Computed values

formula  space group  case  method  remark  result
gaseous BHBr2  -  10 Pa diluted in 100 Pa N2  unimolecular rate theory on PBE0-D3(BJ)  the same calculation in ωB97M-V missed its lab check on main-group rates  log10 k_uni (k_uni in s⁻¹, summed over all one-step decomposition channels) at 100 °C -37.5; log10 k_uni (k_uni in s⁻¹, summed over all one-step decomposition channels) at 200 °C -27.1; log10 k_uni (k_uni in s⁻¹, summed over all one-step decomposition channels) at 300 °C -20.4; log10 k_uni (k_uni in s⁻¹, summed over all one-step decomposition channels) at 400 °C -15.7
Si-Si bond cleavage in Si(OH)3-SiH3 (a cluster model of silicon) by OH⁻ in aqueous solution  -  3 added explicit waters, c(etchant) = 1 mol/L, along the associative path  ωB97M-V/SMD//B3LYP-D4  this method missed its lab check  product complex (PC) electronic energy relative to infinitely separated reactants -185.8 kJ mol⁻¹
2H-MoSe2  -  Cr atom occupying a Mo lattice site  r²SCAN+rVV10  -  N_unpaired (q = -1) 1; local magnetic moment on the Cr atom in charge state -1, within its PAW sphere 1.89 μB
amorphous WO3 with 4.1 OH per nm² (a model of tungsten's native oxide)  -  reaction MoCl5 → MoCl4* + Cl*, 1.46 nm² cell  optB88-vdW//r²SCAN+rVV10  r2SCAN+rVV10 missed its lab check on barriers; one patch of a glass that a learned potential made; the saddle may be that of another motion  activation barrier from the adsorbed state 0.63 eV; transition-state energy referenced to the reactants at infinite separation -0.82 eV
AgAuZn2  Fm-3m  -  r2SCAN  not checked against measurements  square of the Drude plasma energy, (ħω_p)² 86.4 eV²
Pd at the (10-12)[1-210] symmetric tilt grain boundary of hcp Ru  -  1 solute atom per 0.69 nm²  PBEsol  only its sign in r2SCAN was checked against measurements  solute-induced change in the work of separation per solute atom in the Rice-Wang model, solute staying where cleavage leaves it (negative = embrittling) -0.22 eV
a-InGaZnO4 obtained at a quenching rate of 270 K ps⁻¹  -  O atom (bonded to 2 In and 2 Ga at 1.82 to 2.62 Å), quenched sample no. 2, free of defects  LAK on r²SCAN geometries  such values missed their lab check; a learned potential made the glass  ¹⁷O quadrupolar coupling constant C_Q 4.15 MHz
Au  -  Au vacancy paired with a substitutional vanadium impurity, minimum-energy geometry along the jump path  PBEsol  -  m_loc (solute) 2.2 μB; ΔM_tot (defective minus pristine cell) 3.1 μB
aqueous equilibrium [NbO(OH)4(H2O)]⁻ + H3PO4 ⇌ [NbO(HPO4)(OH)2(H2O)]⁻ + 2 H2O  -  ligand, in any protonation state: phosphate  LC-ωPBE-D3(BJ)/SMD//B3LYP-D4 with no outer waters  not checked against measurements, and ωB97M-V/SMD's mean absolute error on binding constants is 8.1 log units  logarithmic equilibrium constant log K at 25 °C 15.1
the gas-phase dissociative electron attachment e⁻ + SnMe(CF3) → Sn(CF3)⁻ + CH3  -  -  r²SCAN-D4//ωB97X-D3(BJ)  not checked against measurements  thermochemical threshold Eth(0 K) 0.42 eV
Al(C2H5)2F adsorbed on NiAl(110) exposing both Al and Ni atoms  -  -  rev-vdW-DF2  -  d(Al_ads–Ni_surf), shortest 2.51 angstrom; shortest bond from adsorbate Al to surface Al 2.97 angstrom; d(F_ads–Al_surf), shortest 1.86 angstrom; longest intra-adsorbate Al-C bond length 2.00 angstrom; carbon–carbon bond length in the adsorbate 1.53 angstrom; length of the Al–F bond in the adsorbed state 1.87 angstrom
amorphous phase of AlN  -  one Ar atom, in one cell's bottleneck window, ringed by 6 aluminum and 6 nitrogen atoms, centered 1.91 Å from the nearest atom of the unperturbed matrix, closest approach 2.25 Å between argon and aluminum  r²SCAN on r²SCAN+rVV10 geometries  not checked against measurements; a learned potential made the glass; bonds of the glass change; a lower path may be missing; counted from a lower form of the glass  diffusion barrier (highest point on the lowest-barrier path through the glass, relative to the lowest-energy site) 4.35 eV
amorphous In-Zn mixed oxide with a molar In-to-Zn ratio of 1:3  -  O atom (neighbours Zn at 1.96 Å (which has 4 O), In at 2.18 Å (6 O), In at 2.26 Å (6 O), In at 2.38 Å (6 O); 3.27 Å from the defect) at an O vacancy (charge 0; the missing O was bonded to 1 In and 3 Zn; nearest metals Zn at 1.8 Å, Zn at 1.8 Å, Zn at 1.8 Å, In at 2.2 Å and Zn at 3.1 Å)  r2SCAN  such values missed their lab check; a learned potential made the glass; includes a lasting rearrangement of the glass  ¹⁷O quadrupolar coupling constant C_Q 2.13 MHz; ηQ 0.22
a-InGaZnO (In:Ga:Zn = 5:1:6)  -  Zn atom (neighbours O at 1.97, 1.98 and 2.00 Å; H at 1.66 Å; nearest metal Zn at 2.99 Å; 1.66 Å from the defect) at interstitial H (charge -1; as H on metal; nearest metals Zn at 1.7 Å, Zn at 1.7 Å, Ga at 2.8 Å, Zn at 3.0 Å and In at 3.1 Å)  r2SCAN  such values missed their lab check; a learned potential made the glass; usually not the lowest form at this charge  ⁶⁷Zn NMR quadrupolar coupling parameter C_Q 18.5 MHz; ηQ 0.64
Cu  Fm-3m, #225  interstitial carbon atom paired with a substitutional sulfur atom on the copper site, supercell of 108 sites, d_pair = 3.43 Å, no host neighbors in common, CN(C–Cu) = 6  r2SCAN  -  off-center displacement of S 0.35 angstrom
amorphous In-Zn mixed oxide with a molar In-to-Zn ratio of 1:5  -  O vacancy holding one H (charge 0; as H on metal; the missing O was bonded to 1 In and 2 Zn; nearest metals In at 1.7 Å, Zn at 2.2 Å, Zn at 2.5 Å, Zn at 2.6 Å and Zn at 3.1 Å)  r2SCAN  not checked against measurements; a learned potential made the glass; this form is never the stable one in HSE06  root-mean-square width of the entire electron spin resonance spectrum arising from indium, gallium and hydrogen hyperfine interactions 426.4 mT; rms width of the whole ESR spectrum from In, Ga and H hyperfine coupling with the dominant nucleus omitted 2.6 mT; spin participation ratio (as a fraction of a cell of about 150 atoms) 0.048
amorphous In-Ga-Zn oxide (In:Ga:Zn = 3:1:1)  -  O atom (bonded to 4 In; 3.41 Å from the defect) at an O vacancy (charge +2; the missing O was bonded to 2 In, 1 Ga and 1 Zn; nearest metals Zn at 2.1 Å, In at 2.5 Å, In at 2.5 Å, Ga at 2.7 Å and In at 3.5 Å)  LAK on r²SCAN geometries  such values missed their lab check; a learned potential made the glass; includes a lasting rearrangement of the glass; the sign means little, as η is near 1  ¹⁷O quadrupolar coupling constant C_Q -1.68 MHz
amorphous Si3N4 surface terminated with 4.3 NH2 and 4.3 NH per nm²  -  etch step (*N)2SiF2 + HF(g) → (*N)SiF3 + *NH (HF breaking the Si-N back bond; once the site has reacted with 1 HF), attack on the 1.73 Å bond of the Si with pre-reaction bonds to F (1.59, 1.61 Å) and N (1.73, 1.75 Å), in a cell of 1.16 nm²  HSE06-D3(BJ)//r²SCAN+rVV10  its edge-sharing tetrahedra may be unusually reactive; one patch of a glass that a learned potential made; one site of one small amorphous model; the surface is metastable, as it has a lower form  theoretical band gap of the thin slab with adsorbed products, including surface states 4.72 eV
Cu7Cd4As  Pnnm, #58  after r2SCAN structural relaxation, unit cell with c < a < b  LAK  -  resistivity–mean free path product for transport along a, constant-λ approximation 19.7 ×10⁻¹⁶ Ω m²; (ρ₀λ)_b, constant mean free path 16.3 ×10⁻¹⁶ Ω m²; resistivity–mean free path product for transport along c, constant-λ approximation 17.6 ×10⁻¹⁶ Ω m²; resistivity × mean free path (constant MFP, based on direction-averaged conductivity) 17.8 ×10⁻¹⁶ Ω m²
[Ni(C4H4O6)(H2O)5](aq) ⇌ [Ni(C4H3O6)(H2O)3]⁻(aq) + 2 H2O + H⁺(aq)  -  ligand, in any protonation state: L-tartrate  PBE0-D3(BJ)/SMD//B3LYP-D4 with no outer waters and a literature proton hydration energy  the same calculation in ωB97M-V/SMD missed its lab check; the method's mean absolute error on like measurements is 4.1 log units  negative base-10 logarithm of the acid dissociation constant at 25 °C 12.1
the gas-phase dissociation Si(NMe2)(OMe)⁺ → Si(NMe2) + OCH3⁺ (rearranged)  -  -  ωB97M-V//ωB97X-D3(BJ)  not checked against measurements  energy change on dissociation at 0 K 3.66 eV
CO2* → CO* + O* on W(110)  -  -  rev-vdW-DF2  not checked against measurements  reaction energy with each species adsorbed separately -1.52 eV
H–P bond cleavage in adsorbed PH, leaving H* and P*, on CoAl(110) with mixed Al/Co termination  -  -  harmonic transition-state theory on optB88-vdW//rev-vdW-DF2  the same calculation in rev-vdW-DF2 missed its lab check on barriers; the saddle is mainly another motion than the bond's breaking  log10 kf(200 °C) in s⁻¹ 9.2; log10 kf(300 °C) in s⁻¹ 9.9; log10 kf(400 °C) in s⁻¹ 10.4; log10 kb (s⁻¹ per site, unit coverages) at 300 °C 3.6
an N dangling bond (backed by three Ga) with added H near the interface of Al2SiO5 on GaN(0001)  -  1.3 Å into the GaN from interface 2, the N face, (000-1), of GaN against Al2SiO5  HSE06  one site in one model; a lower structure may be missing; not checked against measurements  H binding energy at fixed charge state q = 0 (free-atom reference, positive = bound) 4.85 eV; binding energy with respect to free atomic hydrogen (positive if favorable) for a Fermi level at the GaN valence band edge 4.85 eV; binding energy relative to an isolated H atom with the Fermi level at midgap of GaN (positive = bound) 4.59 eV; H binding energy Eb (free-atom reference, positive if bound, EF at the GaN CBM) 2.99 eV